{"formula": "Tl₄Sc₃NpTe₈", "sg": "R3̄m", "xc": "r2SCAN+rVV10", "mean electron effective mass [m_e]": 1.00}
{"formula": "K₂ZrSi₃O₉·H₂O", "sg": "P2₁2₁2₁", "xc": "r²SCAN", "electron density of states mass [m_e]": 0.61, "effective density of conduction states at 300 K [per cm³]": 1.2e+19, "distance to the next conduction band [eV]": 0.16, "hole mass [m_e]": 10, "hole density of states mass [m_e]": 9.9, "effective density of valence states at 300 K [per cm³]": 7.8e+20}
{"formula": "Y3MnB7", "sg": "Cmcm", "xc": "r²SCAN", "volume [Å³/atom]": 11}
{"formula": "AgIn17Ga11", "sg": "Cm", "xc": "r²SCAN", "volume [Å³/atom]": 23}